MoWSe₄, 2D form by PBEsol => hole conductivity effective mass (directional harmonic mean) 0.533 m0
orthorhombic TiZrSr₂O₆ in Pmm2, #25 by r2SCAN => CBM effective mass 1.93 m0
chalcopyrite AlAgSe₂, (110) biaxial strain, ε = +1.5% by PBE (remark: without LO-TO splitting) => ω_max(Γ) 337 1/cm
rhombohedral Au₄Hf₃ in R-3, #148 by r²SCAN+SOC (remark: doubtful: it includes the strain energy of another functional's geometry) => formation energy per atom -0.53 eV/atom
monoclinic Sn₃Cu in C2/m, #12 by PBEsol => cell volume per atom 22.7 Å³/atom
ZrMoWTiO8 in Pm by AM05 (remark: doubtful) => highest spin moment of any atom 0.888 μ_B
TaZrN2 in P3m1, at 6 GPa by PBE => near-Fermi-level density of states (DOS, window half-width ≈ 0.2 eV) 0.715 states/eV per atom, Fermi velocity averaged over the Fermi surface 2.907 10⁵ m/s
trigonal Zn₂SSe in P3m1, #156, +3% strain along [11-20], no Poisson relaxation by r2SCAN => hole conductivity effective mass (directional harmonic mean) 0.428 m0, ΔE vs. the undeformed cell 6.437 meV atom⁻¹, σ (uniaxial, tension positive) 3.296 GPa
MoSeTe in R3m, -2.4% biaxial strain in the (0001) plane by LDA => lowest Γ-point phonon frequency excluding acoustic modes (imaginary reported as negative) 141.3 1/cm
monoclinic Ti₂CaBaO₆ in Pm, #6 by RPBE => CBM effective mass 0.66 m0
α-TiNBr in Pmmn, #59, (001) biaxial strain, ε = +1.5% by PET-OMAD-S+D3(BJ) (machine-learned potential) => lowest Γ-point phonon frequency excluding acoustic modes (imaginary reported as negative) 72.87 1/cm
monoclinic Hf₃CeSi₄ in Pm, #6, uniaxial strain ∥ [100]: -0.5% by PBEsol => cell volume per atom 18.0 Å³/atom
monoclinic Ni₄GeSi₃ in Pm, #6, +1.6% strain along [001], no Poisson relaxation by PBE => near-Fermi-level density of states (DOS, window half-width ≈ 0.2 eV) 0.319 states/eV per atom, ΔE vs. the undeformed cell 1.968 meV atom⁻¹, σ (uniaxial, tension positive) 3.052 GPa
trigonal Mo₂WZrN₄ in P-3m1, #164 by SevenNet-l3i5 (machine-learned potential) => formation energy per atom -0.56 eV/atom
Sc2AlGaN4 in Cm by PBE => a-axis length 10.22 Å, b 3.084 Å, unit-cell edge length c 5.360 Å, density 4.830 g/cm3, mean NN distance 2.122 Å
tetragonal Hf₂CaSrO₆ in I-42m, #121 by LDA => density 7.570 g/cm3, mean NN distance 2.136 Å, a-axis length 5.585 Å, unit-cell edge length c 8.166 Å, avg. NN distance at the Hf site (6 neighbors) 2.049 Å
monoclinic AlGaN₂ in Cm, #8, (100) biaxial strain, ε = -3.6% by PBE => maximum first-shell N–neighbour separation r_max 1.955 Å, out-of-plane strain ε⊥ for the (100) orientation 1.734 %
monoclinic NbTaY₂O₈ in C2, #5, under biaxial strain of +2% in the (001) plane, other dimensions fixed by SevenNet-l3i5 (machine-learned potential) => ΔE vs. the undeformed cell 8.458 meV atom⁻¹, average of the two in-plane principal stresses (tension taken as positive) 4.992 GPa
cinnabar-type HgTe by PET-OMat-S+D3(BJ) (machine-learned potential) => lowest Γ-point phonon frequency excluding acoustic modes (imaginary reported as negative) 27.28 1/cm
tetragonal MgTi in P4/mmm, #123 by PBE => theoretical bandgap 0.00 eV
rhombohedral Fe₄ZnCaO₈ in R3m, #160, uniaxial strain ∥ [1-100]: -4.5% by SevenNet-0 (machine-learned potential) => ΔE vs. the undeformed cell 11.70 meV atom⁻¹, σ (uniaxial, tension positive) -6.908 GPa
σ-AlTa₂ in P4₂/mnm, #136, under 10 GPa pressure by r2SCAN => near-Fermi-level density of states (DOS, window half-width ≈ 0.4 eV) 0.548 states/eV per atom
orthorhombic Nb₂TeC in Imm2, #44 by PBE (remark: doubtful: it includes the strain energy of another functional's geometry) => formation energy per atom 0.02 eV/atom
alpha-quartz SiO₂ in P3₂21, #154 by r2SCAN (remark: doubtful: it includes the strain energy of another functional's geometry) => E − E(I4/mmm) -16.32 meV atom⁻¹
cubic Ti in Fm-3m, #225 by r²SCAN+D3(BJ)-ATM => near-Fermi-level density of states (DOS, window half-width ≈ 0.2 eV) 1.532 states/eV per atom, Fermi velocity averaged over the Fermi surface 3.583 10⁵ m/s, structural energy difference ΔE relative to the bcc phase -63.06 meV atom⁻¹
Ga3AlO6 in Cm, -1.5% uniaxial strain along [001] by PBEsol => CBM effective mass 0.26 m0
tetragonal HgMnBa₂S₄ in P4/mmm, #123, NSP calculation by LDA => near-Fermi-level density of states (DOS, window half-width ≈ 0.4 eV) 0.721 states/eV per atom
triclinic Sb₅Al₃P₄As₄ in P1, #1 by PBE+D3(BJ) (remark: doubtful: it relaxed to a cell whose proportions differ from the given one's by over 8%) => cell volume per atom 23.0 Å³/atom
B2 YZn in Pm-3m, -1% biaxial strain in the (111) plane by PBEsol => lowest Γ-point phonon frequency excluding acoustic modes (imaginary reported as negative) 141.7 1/cm
trigonal Ti₃SrBa₂O₉ in P-3m1, #164 by MACE-MPA-0 (machine-learned potential) => cell volume per atom 12.8 Å³/atom
orthorhombic V₂ScCsO₇ in Pmc2₁, #26 by PBE+U => formation energy per atom -2.70 eV/atom
NiCu5 in P-3m1 by PBE (remark: doubtful: it includes the strain energy of another functional's geometry) => formation energy per atom 0.02 eV/atom